We ran r2SCAN+rVV10 on AlOF in Pmmn and found that its unsigned quadrupole coupling constant (QCC) of O is 1.37 MHz, its highest zero-field quadrupole resonance frequency of the O nuclei is 0.411 MHz, its fluorine electric field gradient (Vzz) is 7.78 ×10²¹ V/m² and its ηQ(F) is 0.81.